First-principles data

We ran PBE0-D3(BJ) on gaseous [AlH2I]2 and found that its smallest Al-H interatomic distance, central atom to ligand is 1.566 angstrom, its longest aluminum-hydrogen distance from centre to ligand is 1.737 angstrom, its distance from the central Al to the ligand I atom is 2.470 angstrom, its intrinsic atomic orbital (IAO) charge of the central Al atom is 0.61 e, its q(Al) of the central atom from Bader analysis is 2.24 e and its M–M distance, where M is the central atom is 2.585 angstrom.